{"formula": "Al3PSb2", "sg": "Cm", "case": "Sn replacing Al (next to 2 P and 2 Sb), substitution level 1/15", "xc": "PBE+D3(BJ)", "remark": "doubtful: it includes the strain energy of another functional's geometry", "energy of substitution [eV]": 1.07}
{"formula": "MnCoB4", "sg": "Pmm2", "case": "Ru substituting for Co, 1 in 4", "xc": "MACE-MPA-0 (machine-learned potential)", "energy of substitution [eV]": 0.05}
{"formula": "chalcopyrite CuInSe2", "sg": "I-42d", "case": "Si substituting for In, 1 in 8", "xc": "r2SCAN", "energy of substitution [eV]": 2.01}
{"formula": "LiAl", "sg": "I4_1/amd", "case": "Au replacing Li, -0.75% biaxial strain in the (001) plane, 1/16 doping", "xc": "LDA", "remark": "doubtful: it includes the strain energy of another functional's geometry", "energy of substitution [eV]": -0.48}
{"formula": "NbWS4", "sg": "P-6m2", "case": "Ta replacing Nb, substitution level 1/4", "xc": "r2SCAN+rVV10", "remark": "doubtful: it includes the strain energy of another functional's geometry", "energy of substitution [eV]": -0.13}
{"formula": "HfZrGe2O8", "sg": "I-4", "case": "Al replacing Ge (site 2 of 2), substitution level 1/4", "xc": "PBE", "energy of substitution [eV]": -1.34}
{"formula": "Cu2ZnGeTe4", "sg": "I-4", "case": "Al replacing Zn, substitution level 1/5", "xc": "LDA", "remark": "doubtful: it includes the strain energy of another functional's geometry", "energy of substitution [eV]": 0.01}
{"formula": "Cd2SeTe", "sg": "R3m", "case": "P replacing Se, substitution level 1/7", "xc": "PBEsol", "energy of substitution [eV]": 1.74}